Task: estimate the r2SCAN+rVV10 result for the reaction [C4H9S]* + TiI4 → I* + [C4H9S]TiI3 at a full inhibitor layer of butanethiol (bound by BuSH → C4H9S* + ½ H2; 5.7 per nm²) on bare Ru(0001) (1.57 nm² cell) (remark: an inhibitor lifts off the surface, over an unknown barrier; includes a rearrangement of the surface).
Answer: reacting Ti-S distance at the transition state 2.25 Å, reacting Ti-I distance at the transition state 3.46 Å and reacting I-Ru distance at the transition state 3.18 Å